Computed values

crystal, space group, case, functional, remark, result
wz-ZnO with a cation-site Mg concentration of 33.3%, -, "(0001) film at +2% biaxial strain, one quasi-random Zn32Mg16O48 cell, uniform polarization reversal through the layered hexagonal structure", DFT (r2SCAN), -, "½ΔP on switching, c-axis component 73.1 μC cm⁻²"
Mo_Ta substitutional defect in amorphous Ta50Si20N30, -, mean over sites, DFT (r2SCAN), a learned potential made the glass, q_Bader(Mo) 0.54 e; V_B(Mo) 15.6 Å³; Mo magnetic moment 0.0 Bohr magnetons; minimum interatomic distance to Mo 2.12 Å
CuAu-ordered GaAlAs2, P-4m2, "Sb on Ga's site, an ordered alloy", r²SCAN with HSE06 band edges, -, zero-phonon line for electron capture in charge state +2 1.12 eV; relaxation energy for electron capture in charge state +2 0.20 eV; mean phonon energy of the q → q − 1 electron-capture transition with q = +2 28 meV; lower-bound estimate of the Huang–Rhys parameter S for electron trapping in charge state +2 7.1; classical electron capture barrier ΔE_b (initial charge +2) 1.05 eV; PL band width W(300 K) for electron capture by the +2 state 0.25 eV
α-cristobalite SiO2(101) with 4.9 single silanols per nm², -, "reaction O-H* + RuO4 → O-RuO3(OH)*, 1.63 nm² cell", r²SCAN+rVV10, -, d_TS(H–O) of the bond formed in the reaction 1.10 Å; d_TS(Ru–O) of the bond formed in the reaction 2.28 Å; O–H separation at the saddle point for the bond that breaks 1.36 Å; lower bound on ν_imag of the transition state 820 cm⁻¹; zero-point energy correction to the transition-state energy relative to the separated reactants -0.08 eV
InGaZnO4 in the amorphous phase, -, "O atom (neighbours Ga at 1.94 Å (which has 5 O), In at 2.28 Å (6 O), In at 2.33 Å (5 O), Zn at 2.34 Å (5 O), In at 2.43 Å (6 O)), defect-free, quenched sample 6", DFT (r2SCAN), not checked against measurements; a learned potential made the glass, "O 1s binding energy shift without final-state effects, relative to the O average in the defect-free film 0.09 eV"
180° domain wall on the (21-30) plane in wurtzite Al0.417Ga0.583N, -, "an IDB* with a kink every 2½ cells, whose step moves those kinks, one random arrangement of 216 sites", LDA on r²SCAN+rVV10 geometries, not checked against measurements, wall energy 365 mJ/m²
the gas-phase dissociative ionization e⁻ + YOF → YO⁺ + F + 2 e⁻, -, -, ωB97M-V//ωB97X-D3(BJ), not checked against measurements, thermochemical reaction threshold ΔE(0 K) 11.99 eV
amorphous oxide with a metal composition of In:Ga:Zn = 1:3:6, -, "O atom (bonded to 1 In, 1 Ga and 1 Zn; 3.08 Å from the defect) at interstitial H (charge +1; as a hydroxyl; nearest metals Ga at 2.4 Å, In at 2.6 Å, In at 2.6 Å, Zn at 2.7 Å and Zn at 2.9 Å)", LAK on r²SCAN geometries, such values missed their lab check; a learned potential made the glass, nuclear quadrupole coupling constant C_Q of ¹⁷O 4.71 MHz